DFT results

At the DD-PBE0 on HSE06 geometries level, the C_O–Mg_Hf complex in monoclinic HfO₂ (charge 0, spin 1, on the O site with 3 Hf at a mean 2.08 Å, about C1 symmetry, nucleus: O with 1 C at 1.33 Å, 1 Mg at 2.15 Å and 2 Hf at 2.18 to 2.73 Å, 1.33 Å from the atom with the most spin) (remark: the ground state is unsure) shows an isotropic part of the ¹⁷O hyperfine tensor of -13.2 MHz, a uniaxial hyperfine constant b of the oxygen-17 nucleus (A∥ = a + 2b) of 12.4 MHz, a ¹⁷O C_Q of -5.99 MHz and a spin density integrated over the atom's Voronoi cell of 0.285 electrons.

According to r²SCAN on HSE06 geometries, the point defect Te_O in β-Ga₂O₃ (charge +1, spin 1/2, on the O site with 3 Ga at a mean 1.91 Å, about Cs symmetry, nucleus: O with 3 Ga at 1.87 to 1.97 Å, 2.74 Å from the atom with the most spin, mean of 2 alike) (remark: this charge is never the stable one; in a test radical the isotropic part was over 25% off the all-electron value) has an isotropic part of the ¹⁷O hyperfine tensor of -54.6 MHz and a uniaxial hyperfine constant b of the oxygen-17 nucleus (A∥ = a + 2b) of -16.5 MHz.

At the PBEsol on HSE06 geometries level, N on O's site next to a vacancy of O in θ-Al2O3 [C2/m] (charge 0, spin 1/2, on the O site with 3 Al at a mean 1.83 Å and the O site with 4 Al at a mean 1.93 Å, about Cs symmetry, nucleus: O with 4 Al at 1.78 to 1.99 Å, 1.78 Å from the atom with the most spin) (remark: this charge is never the stable one) shows an isotropic part of the ¹⁷O hyperfine tensor of -20.5 MHz, a uniaxial hyperfine constant b of the oxygen-17 nucleus (A∥ = a + 2b) of -3.54 MHz, a ¹⁷O C_Q of -1.01 MHz and a spin density integrated over the atom's Voronoi cell of 0.022 electrons.

At the r²SCAN on HSE06 geometries level, the point defect Re_Ti in tetragonal SrTiO₃ [#140] (charge +1, spin 1, about C1 symmetry, nucleus: O with 2 Ti at 1.88 to 2.03 Å and 2 Sr at 2.74 Å, 4.37 Å from the atom with the most spin, mean of 2 alike) (remark: some of the distortion may be the host's own; in a test radical the isotropic part was over 25% off the all-electron value) shows an isotropic part of the ¹⁷O hyperfine tensor of -0.78 MHz and a uniaxial hyperfine constant b of the oxygen-17 nucleus (A∥ = a + 2b) of -0.64 MHz.

At the DD-PBE0 on HSE06 geometries level, the point defect Pd_Sn in rutile SnO₂ [#136] (charge -1, spin 1/2, about C2h symmetry, nucleus: O with 1 Pd at 2.04 Å and 2 Sn at 2.05 Å, 2.04 Å from the atom with the most spin, mean of 2 alike) shows an isotropic part of the ¹⁷O hyperfine tensor of -20.9 MHz, a uniaxial hyperfine constant b of the oxygen-17 nucleus (A∥ = a + 2b) of -3.43 MHz, a ¹⁷O C_Q of 8.02 MHz and a spin density integrated over the atom's Voronoi cell of 0.017 electrons.

According to HSE06 hybrid DFT, Nb on Mg's site in MgO [Fm-3m] (charge +1, spin 1, about D4h symmetry, nucleus: O with 6 Mg at 2.08 to 2.11 Å, 4.7 Å from the atom with the most spin, mean of 8 alike) has an isotropic part of the ¹⁷O hyperfine tensor of -0.41 MHz, a uniaxial hyperfine constant b of the oxygen-17 nucleus (A∥ = a + 2b) of -0.15 MHz, a ¹⁷O C_Q of -0.05 MHz, a spin density integrated over the atom's Voronoi cell of 0.001 electrons and a p contribution to the site's PAW-sphere spin magnetisation of 0.001 electrons.

According to PBEsol on HSE06 geometries, the Al_Zr–W_Hf complex in HfZrO₄ [#7] (polar orthorhombic phase, Hf and Zr in alternate (001) planes, charge +2, spin 1/2, about C1 symmetry, nucleus: O with 1 W at 1.97 Å and 2 Zr at 2.09 to 2.39 Å, 2.7 Å from the atom with the most spin) has an isotropic part of the ¹⁷O hyperfine tensor of -5.34 MHz, a uniaxial hyperfine constant b of the oxygen-17 nucleus (A∥ = a + 2b) of -9.86 MHz, a ¹⁷O C_Q of -2.93 MHz and a spin density integrated over the atom's Voronoi cell of 0.061 electrons.

At the HSE06 hybrid DFT level, the Ge_Zr–Hf_Zr complex in monoclinic ZrO₂ (charge -1, spin 1/2, about C1 symmetry, nucleus: O with 3 Zr at 2.08 to 2.19 Å, 2.57 Å from the atom with the most spin) (remark: this charge is never the stable one) shows an isotropic part of the ¹⁷O hyperfine tensor of -32.7 MHz, a uniaxial hyperfine constant b of the oxygen-17 nucleus (A∥ = a + 2b) of -4.89 MHz, a ¹⁷O C_Q of -1.09 MHz, a η_Q of 0.14, a spin density integrated over the atom's Voronoi cell of 0.042 electrons and an integrated s spin density inside the atomic PAW sphere of 0.004 electrons.

At the r²SCAN on HSE06 geometries level, the Al_Si–Hᵢ complex in HfSiO₄ [#141] (charge +1, spin 1/2, about C1 symmetry, nucleus: O with 1 Si at 1.64 Å and 2 Hf at 2.17 to 2.31 Å, 2.77 Å from the atom with the most spin) (remark: in a test radical the isotropic part was over 25% off the all-electron value) shows an isotropic part of the ¹⁷O hyperfine tensor of -5.85 MHz and a uniaxial hyperfine constant b of the oxygen-17 nucleus (A∥ = a + 2b) of -5.88 MHz.

According to HSE06 hybrid DFT, Al on Si's site next to O on N's site in Si2N2O [Cmc21] (charge +1, spin 1/2, about C1 symmetry, nucleus: O with 2 Si at 1.60 to 1.64 Å, 2.65 Å from the atom with the most spin) has an isotropic part of the ¹⁷O hyperfine tensor of -10.9 MHz, a uniaxial hyperfine constant b of the oxygen-17 nucleus (A∥ = a + 2b) of -5.08 MHz, a ¹⁷O C_Q of -5.13 MHz, a η_Q of 0.23, a spin density integrated over the atom's Voronoi cell of 0.026 electrons and an integrated s spin density inside the atomic PAW sphere of 0.002 electrons.

At the HSE06 hybrid DFT level, the Al_Ge–N_O complex in quartz-type GeO₂ (charge +1, spin 1/2, about C1 symmetry, nucleus: O with 1 N at 1.33 Å and 1 Ge at 1.88 Å, part of the defect, 1.33 Å from the atom with the most spin) shows an isotropic part of the ¹⁷O hyperfine tensor of -34.7 MHz, a uniaxial hyperfine constant b of the oxygen-17 nucleus (A∥ = a + 2b) of -51.8 MHz, a ¹⁷O C_Q of -12.5 MHz, a η_Q of 0.23, a spin density integrated over the atom's Voronoi cell of 0.287 electrons and an integrated s spin density inside the atomic PAW sphere of 0.006 electrons.

At the r²SCAN on HSE06 geometries level, the Ge_Si–Cuᵢ complex in alpha-quartz SiO₂ [#154] (charge 0, spin 1/2, about C1 symmetry, nucleus: O with 1 Si at 1.60 Å and 1 Ge at 1.81 Å, 3.2 Å from the atom with the most spin) (remark: this charge is never the stable one; in a test radical the isotropic part was over 25% off the all-electron value) shows an isotropic part of the ¹⁷O hyperfine tensor of -76.7 MHz and a uniaxial hyperfine constant b of the oxygen-17 nucleus (A∥ = a + 2b) of -20.3 MHz.

At the r²SCAN on HSE06 geometries level, the F_O–Hᵢ complex in zircon (ZrSiO₄) (charge -1, spin 1/2, about C1 symmetry, nucleus: O with 1 Si at 1.61 Å and 2 Zr at 2.20 to 2.23 Å, 2.23 Å from the atom with the most spin) (remark: in a test radical the isotropic part was over 25% off the all-electron value) shows an isotropic part of the ¹⁷O hyperfine tensor of -0.08 MHz and a uniaxial hyperfine constant b of the oxygen-17 nucleus (A∥ = a + 2b) of -1.20 MHz.

According to r²SCAN on HSE06 geometries, a vacancy of O in rutile TiO2 [P42/mnm] (charge 0, spin 1, about C1 symmetry, nucleus: O with 3 Ti at 1.87 to 2.00 Å, 9.32 Å from the atom with the most spin) (remark: in a test radical the isotropic part was over 25% off the all-electron value) has an isotropic part of the ¹⁷O hyperfine tensor of 2.44 MHz and a uniaxial hyperfine constant b of the oxygen-17 nucleus (A∥ = a + 2b) of -1.27 MHz.